At the r2SCAN+rVV10 level, a-GeSiTeSe (atomic ratio Ge:Si:Te:Se = 28:20:30:22) (remark: a learned potential made the glass) shows a density of 4.57 g/cc.
At the r2SCAN+rVV10 level, a-In21.5Al9.2Si7.7O61.5 (remark: a learned potential made the glass) shows a density of 5.196 g/cc, a modulus of elasticity in tension of 103.013 GPa, a mean cationic coordination number ⟨CN⟩ of 5.049, an average bond distance of 1.997 Å and an energy of formation from the elements of -2.374 eV/atom.
At the DFT (r2SCAN) level, CoFeTa amorphous alloy (atomic ratio Co:Fe:Ta = 52:34:14) (remark: a learned potential made the glass) shows a density of 10.189 g/cc, an average coordination number of 12.645, an average bond distance of 2.599 Å and an energy of formation from the elements of 0.060 eV/atom.
At the r2SCAN+rVV10 level, a-Si20Ge10.2B3.7O66 (remark: a learned potential made the glass) shows a density of 2.576 g/cc, a modulus of elasticity in tension of 47.143 GPa, a mean cationic coordination number ⟨CN⟩ of 3.887, an average bond distance of 1.637 Å and an energy of formation from the elements of -2.531 eV/atom.